r²SCAN+SOC predicts that an Ag substitutional on Ti in Hf3Ti2C5 (C2/m) (sublattice concentration 1/6) (remark: doubtful: it includes the strain energy of another functional's geometry) has a substitution energy of 7.15 eV.